Computed values

DFT-LDA gives RbAg2Cl3 [Immm] an electron band mass of 0.34 m₀. r2SCAN meta-GGA predicts that Cd3Zn2Te4Se [Cm] has an electron band mass of 0.10 m₀. r2SCAN+D3(BJ) gives a free-standing 2D crystal of 4H-AgI [P6_3mc] (layer count 1) an electron band mass of 0.43 m₀. GGA-PBEsol gives a free-standing 2D crystal of SbSeO [C2] (layer count 1) an electron band mass of 0.57 m₀. HSE06 hybrid DFT gives Be3HgMgZnTe6 [Cm] an electron band mass of 0.41 m₀. MGGAC predicts that Mg3Se2Te [Cc] (remark: doubtful) has an electron band mass of 0.41 m₀. HSE06 hybrid DFT predicts that Ca3SiS [Imma] (remark: doubtful) has an electron band mass of 0.61 m₀. r2SCAN+D3(BJ) predicts that a sheet of W2S3Te [P2/m] (3 layers) has an electron band mass of 0.55 m₀. GGA-PBEsol gives TlHfS2Cl [P2_1/m] (remark: doubtful) an electron band mass of 0.76 m₀. r2SCAN meta-GGA predicts that InGa4PAs4 [R3m] has an electron band mass of 0.05 m₀. r2SCAN meta-GGA gives Y2Sc5N7 [C2/m] (remark: doubtful) an electron band mass of 0.23 m₀. r2SCAN meta-GGA gives K2ScSbTe4 [P2/m] an electron band mass of 0.24 m₀.